Simulation summary

an independent-particle absorption spectrum (r2SCAN, shifted to HSE06's gap) gives NaCa₄Ta₃S₁₂ (space group I4̄2d) a birefringence value (Δn) at λ = 589 nm of 0.074, a real part of the complex refractive index at 589 nm of 2.37 and a calculated absorption onset relative to the band gap of 0.06 eV.

r2SCAN meta-GGA gives RbNa(IO3)2 (space group Pc) a magnetization M of 0.00 μ_B/atom.